Simulation summary

Calculations on CoNi4Cu5 in P-6m2, no. 187 with DFT (PBE) yield a net magnetic moment of 0.18 μB/atom.
With DFT (LDA), we obtain for a two-dimensional (2D) nanosheet of CrSbS3 (in-plane ε_xx = ε_yy = +1.2%) a net magnetic moment of 0.58 μB/atom.
In the lab, unstrained Ni0.75Pt0.25 (alloy) shows a saturation moment per atom of 0.44 μB. With DFT (PBE), we obtain for PtNi3 in Cmmm, no. 65 ([010]–[100] shear strain: +1.5%) a net magnetic moment of 0.57 μB/atom.
Calculations on FeCo2Ni in P4/mmm, no. 123 (+1% [100] uniaxial strain) with RPBE yield a net magnetic moment of 1.58 μB/atom.